Within WC, hexagonal CaY₃ (P6̄m2) is found to have a formation energy from the elements of 0.05 eV atom⁻¹.